Calculated properties

compound  space group  theory  bulk modulus B_0 [GPa]
MgNi2Al  P63/mmc, hexagonal  EAM (force field)  102
Pu4BiSb3  Pm-3m, cubic  DFT-PBEsol  61
PdAuIn2  P-3m1, trigonal  DFT-PBEsol  99
In4N2AsSb  Pmm2, orthorhombic  PET-OMAD-S (machine-learned potential)  75
Ti8Fe6IrRh  I4/mmm  PET-OMat-S (machine-learned potential)  181
InB4N3P2  R3m, rhombohedral  PET-MAD-S 1.6 (machine-learned potential)  198
Al6N2P3As  P3m1, trigonal  DFT-r2SCAN  104
CaLaRu4Ge4  P4/mmm, tetragonal  DFT-PBEsol  123
Y4Ir7Si6  Im-3m, cubic  DFT-r2SCAN  175
Ti3NbAlCo  Amm2, orthorhombic  PET-OMat-S (machine-learned potential)  123
Fe2Ir4Au3  C2/m, monoclinic  PET-OMat-S (machine-learned potential)  80
La4In5O13  Pbam  SevenNet-0 (machine-learned potential)  128